First-principles data

Crystal; Space group; System; Method; Remark; Result
TlPS3; Immm; -; HSE06; -; "calculated largest spacing between adjacent energy levels near the Fermi level 2.844 eV; calculated E_LUMO − E_HOMO 2.844 eV"
TiCu₃O₄; P2/m, monoclinic; neutral missing Cu atom (site 3 of 3), 32-atom cell; PBEsol+DMFT; -; "largest persistent d-electron local moment in the paramagnet 0.909 μB; maximum short-time (τ = 0) d-shell moment 1.170 μB"
MnPt₂Cu₆; C2/m, monoclinic; (100)-oriented surface, 10.5 Å film; HSEsol; not the ground state; work function Φ 4.2 eV
MgZr₂Sn; I4/mmm, tetragonal; (100)-oriented surface, 8.6 Å film; MS1; doubtful: it includes the strain energy of another functional's geometry; E_surf 1.4 J m⁻²